Calculations on a hydrogen–germanium defect pair (H$_{\mathrm{i}}$–Ge$_{\mathrm{Si}}$) in 4H-SiC (4H, q = +1, Cs symmetry) with r2SCAN yield a length of the defect's H-C bond of 1.113 angstrom and a total spin magnetic moment of 0 Bohr magnetons.
With PBEsol, we obtain for a hydrogen–carbon defect pair (H$_{\mathrm{i}}$–C$_{\mathrm{S}}$) in 2H-MoS$_2$ (2H phase, experimental lattice constants, charge state -1, C_3v symmetry) a length of the defect's H-C bond of 1.103 angstrom.